DFT results

Q: What does r2SCANh give for NaYCl4 [P2/c]?
A: The total magnetic moment per atom is 0.00 Bohr magnetons per atom.

Task: estimate the r2SCAN+U+rVV10 result for TiVBr6 [P4_2/m].
Answer: total magnetic moment per atom 0.00 Bohr magnetons per atom

Task: estimate the r2SCAN result for cubic Laves phase GdPt2.
Answer: total magnetic moment per atom 2.38 Bohr magnetons per atom
In experiments on GdPt2 (Fd-3m), the saturation moment per atom is 2.26 μB.

Q: What does r2SCAN give for LiRhH [P4/mmm]?
A: The total magnetic moment per atom is 0.07 Bohr magnetons per atom.

Q: What does PBE give for copper metaphosphate (CuP2O6) [I4_122]?
A: The total magnetic moment per atom is 0.11 Bohr magnetons per atom.

Task: estimate the r2SCAN result for AgPS3 [C2/m].
Answer: total magnetic moment per atom 0.00 Bohr magnetons per atom

Q: What does r2SCAN give for ZnMnN2 [I-42d]?
A: The total magnetic moment per atom is 0.75 Bohr magnetons per atom.

Task: estimate the r2SCAN+rVV10 result for RbNaV2O6 [C2/c].
Answer: total magnetic moment per atom 0.00 Bohr magnetons per atom

Q: What does r2SCAN+U give for BaGa2O4 [Ima2]?
A: The total magnetic moment per atom is 0.00 Bohr magnetons per atom.

Task: estimate the r2SCAN result for Ru2SiB2 [I4/mmm].
Answer: total magnetic moment per atom 0.00 Bohr magnetons per atom

Q: What does r2SCAN give for Na6Pb3P4S16 [R3m]?
A: The total magnetic moment per atom is 0.00 Bohr magnetons per atom.

Task: estimate the PBE result for Ti3Fe3Si2B [P-62m].
Answer: total magnetic moment per atom 0.00 Bohr magnetons per atom

Task: estimate the r2SCAN+rVV10 result for Hf2CCl2 [P-3m1].
Answer: total magnetic moment per atom 0.00 Bohr magnetons per atom

Task: estimate the r2SCAN+rVV10 result for Rb2K2Al3F13 [P2/m].
Answer: total magnetic moment per atom 0.00 Bohr magnetons per atom

Q: What does r2SCAN+U give for KAgTiF7 [P21]?
A: The total magnetic moment per atom is 0.00 Bohr magnetons per atom.

Q: What does r2SCAN give for Cu2B2S3 [Cmcm]?
A: The total magnetic moment per atom is 0.00 Bohr magnetons per atom.

Task: estimate the r2SCAN result for KLi3Te2 [P4/nmm].
Answer: total magnetic moment per atom 0.00 Bohr magnetons per atom

Q: What does r2SCAN+U give for Rb3Mn2F7 [I4/mmm]?
A: The total magnetic moment per atom is 0.00 Bohr magnetons per atom.

Q: What does r2SCAN give for Co2NiPt [Imma]?
A: The total magnetic moment per atom is 1.24 Bohr magnetons per atom.

Task: estimate the r2SCAN result for Li2CoOSe [Pmma].
Answer: total magnetic moment per atom 0.00 Bohr magnetons per atom

Q: What does r2SCAN+rVV10 give for In2AlAs3 [I-4m2]?
A: The total magnetic moment per atom is 0.00 Bohr magnetons per atom.

Task: estimate the PBE result for lithium hexafluorostannate (Li2SnF6) [P4_2/mnm].
Answer: total magnetic moment per atom 0.00 Bohr magnetons per atom

Q: What does r2SCAN+D4 give for BiAl2I7 [P2_1/m]?
A: The total magnetic moment per atom is 0.00 Bohr magnetons per atom.

Task: estimate the PBE result for InHfTaO6 [P42nm].
Answer: total magnetic moment per atom 0.00 Bohr magnetons per atom